DFT results

YMg$_4$ (I4/m); r²SCAN; nearest neighbours (Mg–Mg): 2.94 Å; nearest neighbours (Y–Mg): 3.31 Å
CaPd$_4$Ga$_2$Al (R$\bar{3}$m); r²SCAN; nearest neighbours (Pd–Al): 2.41 Å; nearest neighbours (Pd–Ga): 2.54 Å; nearest neighbours (Ca–Pd): 3.06 Å
ScCoBC (P4/nmm); r²SCAN; nearest neighbours (B–C): 1.47 Å; nearest neighbours (Co–B): 2.12 Å; nearest neighbours (Sc–C): 2.23 Å
Ca2Zn17 (R-3m); r²SCAN; nearest neighbours (Zn–Zn): 2.55 Å; nearest neighbours (Ca–Zn): 3.11 Å
CoCu (R$\bar{3}$m); r²SCAN; nearest neighbours (Co–Co): 2.41 Å; nearest neighbours (Cu–Cu): 2.49 Å
Cs$_2$SeCl$_4$ (I4/mmm); r²SCAN+rVV10; nearest neighbours (Se–Cl): 2.47 Å; nearest neighbours (Cs–Cl): 3.50 Å
Ba2Fe2O5 (C2/c); r²SCAN+U; nearest neighbours (Fe–O): 1.81 Å; nearest neighbours (Ba–O): 2.62 Å
Rb2Na2CeO4 (C2/m); r²SCAN; nearest neighbours (Ce–O): 2.21 Å; nearest neighbours (Na–O): 2.28 Å; nearest neighbours (Rb–O): 2.77 Å
Sr2Ni3RhGe4 (P-4m2); r²SCAN; nearest neighbours (Ni–Ge): 2.42 Å; nearest neighbours (Rh–Ge): 2.46 Å; nearest neighbours (Sr–Ni): 3.20 Å
C$_{10}$H$_{15}$Cl$_2$N$_3$Zn (P$\bar{1}$); r²SCAN+rVV10; nearest neighbours (H–C): 1.08 Å; nearest neighbours (N–C): 1.27 Å; nearest neighbours (N–Zn): 2.10 Å; nearest neighbours (Zn–Cl): 2.27 Å
Zr5Ru4Pt (P4/mmm); r²SCAN; nearest neighbours (Zr–Ru): 2.82 Å; nearest neighbours (Zr–Pt): 2.88 Å
SrIn$_2$TiF$_8$ (P2/m); r²SCAN+U+rVV10; nearest neighbours (Ti–F): 1.84 Å; nearest neighbours (Sr–F): 2.44 Å; nearest neighbours (In–F): 2.50 Å
Y$_3$InO (Pm$\bar{3}$m); r²SCAN; nearest neighbours (Y–O): 2.39 Å; nearest neighbours (Y–In): 3.37 Å
LaTi$_4$N$_6$ (Cmcm); r²SCAN; nearest neighbours (Ti–N): 1.88 Å; nearest neighbours (La–N): 2.47 Å
Hf$_4$CoRu$_3$ (Pmmm); r²SCAN; nearest neighbours (Hf–Co): 2.77 Å; nearest neighbours (Hf–Ru): 2.78 Å
CeAu4Zn2 (I4/mmm); r²SCAN; nearest neighbours (Zn–Zn): 2.67 Å; nearest neighbours (Au–Au): 2.78 Å; nearest neighbours (Ce–Au): 2.99 Å